DFT results

Formula	Symmetry	Case	Functional	Remark	Result
wurtzite cadmium(II) selenide	-	-	HSEsol	-	minimum optical phonon frequency ω$_{min}$ at the Γ point (imaginary modes negative) 35.80 cm⁻¹
InAl4SbAs4	Imm2	+1.5% biaxial strain in the (001) plane	AM05	-	cell volume per atom 25.6 Å^3/atom
Y3IrZn2Al3	P-62m	-	DFT (PBEsol)	-	cell volume per atom 19.5 Å^3/atom
CdHgZn$_2$Se$_4$	P3m1	-	hybrid DFT (HSE06)	-	cell length a 4.180 Å; length of lattice vector c 13.82 Å; D$_{calc}$ 6.032 g/cm3; mean nearest-neighbour (NN) spacing 2.538 Å; distance from cadmium to the closest atom in its first coordination shell 2.618 Å; first-shell Cd bond distance (max.) 2.645 Å
Ca2BiTaO6	R-3	-	MS0	-	cell volume per atom 14.2 Å^3/atom
CsCl$_2$	I4/mmm	-1% uniaxial strain parallel to [100]	DFT (r2SCAN)	-	minimum optical phonon frequency ω$_{min}$ at the Γ point (imaginary modes negative) 20.76 cm⁻¹; relative permittivity ε$_r$ (electronic contribution, averaged over directions) 2.978; orientationally averaged refractive index in the long-wavelength limit 1.726
HZnOF	Pnma	-	DFT (PBEsol)	-	minimum optical phonon frequency ω$_{min}$ at the Γ point (imaginary modes negative) 64.34 cm⁻¹
ε-Ag$_3$Sn	Pmmn	-0.75% uniaxial strain parallel to [010]	HISS	doubtful	density of states N(E) averaged over approximately E$_F$ ± 0.2 eV 0.205 states/eV per atom